Simulation summary

We ran r2SCAN+rVV10 with HSE06 band edges on a film of half-Heusler TaRuSb(100) on tetragonal Sr2TiO4(001) and found that its valence-band offset (film minus the substrate) is 2.17 eV and its conduction-band offset (film minus the substrate) is -0.12 eV. We ran r²SCAN on an YZn contact to ZnO(0001) and found that its interfacial energy σ is -3.82 J/m². We ran r2SCAN+rVV10 with HSE06 band edges on Fm-3m LaBi(100) on R-3c AlF3(10-14) (remark: this method failed a lab check: a barrier's change between two metals on one substrate) and found that its n-SBH is 2.24 eV and its p-SBH is 8.51 eV. We ran r²SCAN on a ZrC contact to c-BN(110) and found that its interfacial energy σ is 3.71 J/m². When a film of cubic ZrO2(110) on monoclinic HfS3(001) is calculated with r2SCAN+rVV10 with HSE06 band edges, the valence-band offset (film minus the substrate) is 0.59 eV and the conduction-band offset (film minus the substrate) is 3.65 eV. We ran r2SCAN+rVV10 with HSE06 band edges on a film of rhombohedral MoS2(0001) on tetragonal AgAlS2(101) and found that its valence-band offset (film minus the substrate) is 0.51 eV and its conduction-band offset (film minus the substrate) is -1.28 eV. When the junction between GaAs and Al0.9375Ga0.0625As0.8125P0.1875 (substrate: GaAs(001)) is calculated with HSE06+SOC, the conduction-band offset (second layer minus the first layer) is 0.032 eV, the valence-band offset (first layer minus the second layer) is 0.620 eV, the calculated band gap of the first layer is 1.304 eV and the calculated band gap of the second layer is 1.956 eV. When tetragonal BaCu2O2(112) on tetragonal Tb2O2Te(101) is calculated with r2SCAN+rVV10, the interfacial work of separation is 1.13 J/m², the minimum atom–atom distance between film and substrate is 1.95 angstrom and the interfacial dipole energy is 1.46 eV. When a Pd2Si contact to InAs(110) is calculated with r²SCAN, the interfacial energy σ is 0.72 J/m². When amorphous NbYO4 on 4H-SiC is calculated with r2SCAN with hybrid band edges (remark: a learned potential made the glass), the valence-band offset (semiconductor minus the insulator) is 2.583 eV. We ran HSE06+SOC on the junction between AlAsP (P fraction 0.3125) and AlGaAs (Al fraction 0.1875) (substrate: Al0.375Ga0.625As(001)) and found that its conduction-band offset (second layer minus the first layer) is 0.179 eV, its valence-band offset (first layer minus the second layer) is -0.575 eV, its calculated band gap of the first layer is 1.922 eV and its calculated band gap of the second layer is 1.526 eV. When the Si/amorphous Mg0.6P0.4O1.6 interface is calculated with r²SCAN (remark: a learned potential made the glass; this method failed its lab check), the density of the dielectric is 2.549 g/cc and the optical permittivity of the dielectric is 2.292.